{"formula": "Si(100)-(2×1), with one OH and one H on each dimer, and every OH on the same side of the row", "case": "surface Si atom (bonded to O and 2 Si, and to O of the adsorbate; 1.4 Å below the adsorbate-free surface's top heavy atom) beside reacted EtCOOH (inserted into a surface Si-Si bond), coverage 0.85 per nm²", "xc": "r2SCAN+rVV10", "remark": "other products may be lower", "bond length Si-O [Å]": 1.65, "shortest bond length Si-Si [Å]": 2.34, "longest bond length Si-Si [Å]": 2.37, "bond length Si-O (to the adsorbate) [Å]": 1.66}
{"formula": "baddeleyite-type HfO2", "case": "copper–silicon defect pair (Cu_i–Si_Hf), charge +3, C1 symmetry", "xc": "PBEsol at r2SCAN's lattice", "bond length Si-O (the shortest at the defect) [Å]": 1.671}
{"formula": "low-cristobalite SiO2 (101) facet terminated by single silanols at 4.9/nm²", "case": "Si atom (in a molecule with no bond to the surface; bonded to O and 3 C) of intact adsorbed SiMe3(OEt), coverage 0.61 per nm²", "xc": "r2SCAN+rVV10", "bond length Si-O [Å]": 1.68, "bond length Si-C [Å]": 1.86, "height above the adsorbate-free surface's top heavy atom [Å]": 2.3}
{"formula": "clean α-Al2O3(0001) slab", "case": "Si atom (in C2H7OSi; bonded to O and 2 C, and to O of the surface) of reacted SiMe3(OH) (split into C2H7OSi (on Al and O) and CH3 (on Al)), coverage 0.73 per nm²", "xc": "r2SCAN+rVV10", "remark": "other products may be lower", "bond length Si-O [Å]": 1.77, "shortest bond length Si-C [Å]": 1.85, "longest bond length Si-C [Å]": 1.86, "bond length Si-O (to the surface) [Å]": 1.67, "height above the adsorbate-free surface's top heavy atom [Å]": 1.9}